reaction Rh(acac)(CO)* → Rh(CO)* + acac* on Al/Rh-terminated RhAl(110), acac: acetylacetonate | optB88-vdW//rev-vdW-DF2 (remark: the same calculation in rev-vdW-DF2 missed its lab check) | activation barrier relative to the adsorbed reactant: 0.58 eV
exchange reaction ScBr3(g) + AlCl3(g) → ScBr2Cl(g) + AlBrCl2(g) | collision-limit rate theory on ωB97M-V//ωB97X-D3(BJ) (remark: not checked against measurements; no saddle was found, and the real rate may be far lower; the pair may be trapped as a complex) | upper bound on log10 k_HPL at 100 °C (k in cm³/molecule/s): -9.7 | upper bound on log10 k_HPL at 200 °C (k in cm³/molecule/s): -9.6 | upper bound on log10 k_HPL at 300 °C (k in cm³/molecule/s): -9.6 | upper bound on log10 k_HPL at 400 °C (k in cm³/molecule/s): -9.6